Simulation summary

Formula  Case  Method  Remark  Result
amorphous InGaZnO4  Zn atom (bonded to 5 O at 1.98 to 2.35 Å), defect-free, quenched sample 1  r2SCAN with semicore states  such values missed their lab check; a learned potential made the glass  ⁶⁷Zn NMR quadrupolar coupling parameter C_Q 16.8 MHz
non-crystalline In-Zn oxide of metal composition In:Zn = 1:3  Zn atom (bonded to 4 O; 3.98 Å from the defect) at an O vacancy (charge 0; the missing O was bonded to 1 In and 3 Zn; nearest metals In at 1.7 Å, Zn at 1.8 Å, Zn at 1.9 Å, Zn at 2.3 Å and Zn at 3.4 Å)  LAK on r2SCAN geometries  such values missed their lab check; a learned potential made the glass  ⁶⁷Zn NMR quadrupolar coupling parameter C_Q 12.5 MHz
a-InGaZnO (In:Ga:Zn = 1:3:6)  Zn atom (bonded to 4 O; 2.63 Å from the defect) at interstitial H (charge -1; as a hydroxyl; nearest metals Zn at 2.5 Å, Ga at 2.5 Å, In at 2.6 Å, Zn at 2.6 Å and Zn at 2.9 Å)  r²SCAN  such values missed their lab check; a learned potential made the glass; metals trap two of the electrons, and in HSE06 such forms are almost never as stable as charge +1; includes a lasting rearrangement of the glass  ⁶⁷Zn NMR quadrupolar coupling parameter C_Q 20.1 MHz; quadrupolar asymmetry parameter ηQ 0.50
a-InGaZnO (In:Ga:Zn = 3:1:2)  Zn atom (bonded to 4 O; 3.66 Å from the defect) at interstitial H (charge -1; as H on metal; nearest metals In at 1.7 Å, In at 3.1 Å, In at 3.3 Å, Ga at 3.6 Å and Zn at 3.7 Å)  HSE06 on r2SCAN geometries  such values missed their lab check; a learned potential made the glass; usually not the lowest form at this charge  ⁶⁷Zn NMR quadrupolar coupling parameter C_Q 28.1 MHz